{"compound": "Mn at the Σ19 (331)[1-10] symmetric tilt grain boundary in fcc Cu", "system": "substituting for Cu, 3.59 solute atoms per nm²", "method": "DFT (PBEsol)", "magnetic moment of the Mn solute [μB]": 3.35}